First-principles data

We ran DFT (PBEsol) on Zn₂AuTi in F4̄3m (remark: without LO-TO splitting) and found that its top zone-centre optical mode is 219 1/cm.
When AlGaK₂O₄ in I4̄ is calculated with r2SCAN meta-GGA (remark: without LO-TO splitting), the top zone-centre optical mode is 823 1/cm.